According to r²SCAN, an Au5CuSn6(10-10) slab [P-31m, #162] (film 6.4 angstroms in thickness) has a vacuum work function of 4.47 eV.